Computed values

| Compound | Symmetry | Case | Functional | Remark | Result |
|---|---|---|---|---|---|
| LuB₁₂ | Fm-3m, cubic | relaxed using the r2SCAN functional | r2SCAN+SOC + Boltzmann transport with a constant mean free path | the same calculation in r2SCAN missed its lab check | ordinary Hall coefficient for ω_cτ ≪ 1 at 295 K (R_H < 0 for electrons) -4.66 ×10⁻¹⁰ m³/C |
| O vacancy defect near the interface of an amorphous Al₂O₃ film with a β-Ga₂O₃(-201) substrate | - | 6.0 Å into the β-Ga2O3 from interface 2, at a site bonded to 4 Ga | DFT-HSE06 | one site in one model; a metastable level; this method missed its lab check | (+1/0) charge transition level above the VBM of amorphous Al₂O₃ 2.11 eV; E_CBM(a-Al₂O₃) − ε(+1/0) 3.32 eV |
| alpha-TeO₂ | - | point defect Nb_Te | DFT-HSE06 | - | nearest-neighbour Nb–O distance, charge state +1 1.76 Å; off-center distance of the Nb dopant, charge state +1 0.24 Å; nearest-neighbour Nb–O distance, charge state -1 1.79 Å; off-center distance of the Nb dopant, charge state -1 0.13 Å |
| Ga_Sn in free-standing puckered monolayer SnS | - | - | DFT-HSE06 | such values missed their lab check | E(1+/1-) - E_VBM 1.30 eV; E_CBM - E(1+/1-) 0.93 eV; charge-state transition energy E(+1/-1) on the absolute vacuum scale -3.91 eV |
| Nd-doped, O-deficient anatase TiO₂ (2 Nd_Ti + 1 V_O in 16 f.u.) | - | most favorable arrangement found, P1 symmetry, no external stress, a ≤ b in the ideal anatase frame | PBEsol on r2SCAN+rVV10 geometries | this method missed its lab check | clamped-ion permittivity ε_∞,a 5.81; electronic dielectric constant ε_∞ along b 6.07; clamped-ion dielectric constant in the c direction 5.50 |
| V | Im-3m, cubic | N–vacancy complex, nitrogen with 5 V in its first coordination shell | PBEsol on rescaled r2SCAN geometries | not checked against measurements; run without spin, though r2SCAN would give the crystal moments; a site further from the vacancy may bind it more | ZPE-uncorrected E_bind(N_i–vacancy) with attraction taken as positive -0.08 eV; E_b(N–vacancy) for interstitial N (positive = bound, incl. r²SCAN ZPE) -0.07 eV |
| gaseous Ir(CO)2(NO)⁺ | - | doublet, cation of: dicarbonyl(nitrosyl)iridium | ωB97X-D3(BJ) | - | Hirshfeld charge of the iridium atom 0.31 e; Hirshfeld q_min(CO ligand) 0.19 e; maximum Hirshfeld partial charge among the CO ligands 0.24 e; Hirshfeld charge on the nitrosyl ligand 0.26 e; Hirshfeld N_α − N_β for the Ir atom 0.16; lowest spin population on any one carbonyl ligand from Hirshfeld analysis 0.01 |
| free-standing rutile (P42/mnm) TiO₂(001) slab with 10 cation layers | - | double-sided adsorption, 4 HCl per side per (2×2) cell of 84 Å² | one-shot HSE06 on r2SCAN+rVV10 orbitals and geometries | not checked against measurements; these methods wrongly put other TiO2 phases below rutile | energy relative to bulk rutile (P42/mnm) and isolated HCl at 0 K 37.9 meV per cation |
| the gas-phase reaction GaMe2(NHiPr) → GaHMe2 + HN=CMe2 | - | - | transition-state theory on CCSD(T)//PBE0-D3(BJ) | not checked against measurements | log10 of the HPL rate constant k∞ in s⁻¹ at 200 °C -3.0; log10 of the HPL rate constant k∞ in s⁻¹ at 300 °C -0.2; log10 of the HPL rate constant k∞ in s⁻¹ at 400 °C 1.9 |
| SiGe (F-43m) with Al on 0.926% of the Si sites (2.2×10²⁰ cm⁻³) | - | ordered alloy, periodic array of neutral dopants, at the undoped r2SCAN lattice, no spin-orbit coupling | DFT-r2SCAN | not checked against measurements | energy of the VBM above the Fermi level for the undoped host at the same hole concentration, assuming rigid bands 0.137 eV; density of states at E_F with the host bands unperturbed and E_F shifted to give the same hole concentration 2.5e+21 per eV per cm³ |
| gas-phase ion-pair formation e⁻ + AlMe(nBu) → AlMe⁺ + nBu⁻ + e⁻ | - | - | CCSD(T)//ωB97X-D3(BJ) | not checked against measurements | minimum energy thermochemically required for the reaction at 0 K 9.47 eV |
| amorphous In2O3 | - | O atom (neighbours In at 2.21 Å (which has 6 O), In at 2.28 Å (6 O), In at 2.30 Å (5 O), In at 2.32 Å (4 O); 2.46 Å from the defect) at an O vacancy holding one H (charge 0; as H on metal; the missing O was bonded to 3 In; nearest metals In at 1.6 Å, In at 2.1 Å, In at 2.4 Å, In at 3.1 Å and In at 3.8 Å) | HSE06 on r2SCAN geometries | not checked against measurements; a learned potential made the glass; this form is never the stable one in HSE06 | contact hyperfine parameter for O-17 -42.3 MHz; ¹⁷O hyperfine principal value (smallest in magnitude) -31.0 MHz; principal ¹⁷O hyperfine coupling constant of intermediate magnitude -31.5 MHz; largest-magnitude ¹⁷O A-tensor principal component -64.5 MHz |